ωB97M-V/SMD//B3LYP-D4 with no outer waters gives [In(C6H12NO4)(H2O)3]2+ in water (capped octahedral, singlet, ligand bound by 2 alcohol OH, 1 amine N and 1 carboxyl O, protonated at coordinated alcohol O ×2; ligand, in any protonation state: bicinate) a Wiberg bond order from In to the ligand's carboxyl O of 0.39, a lowest Wiberg bond order from In to the ligand's alcohol OH of 0.26, a highest Wiberg bond order from In to the ligand's alcohol OH of 0.29, a Wiberg bond order from In to the ligand's amine N of 0.31, a lowest Wiberg bond order from In to water of 0.28 and a highest Wiberg bond order from In to water of 0.29. ωB97M-V/SMD//B3LYP-D4 with no outer waters gives the [In(C3H2O4)(OH)(H2O)3] species in an aqueous medium (octahedral, singlet, ligand bound by 2 carboxyl O; ligand, in any protonation state: malonate) a Wiberg bond order from In to the ligand's carboxyl O of 0.38, a Wiberg bond order from In to hydroxide of 0.60 and a Wiberg bond order from In to water of 0.26.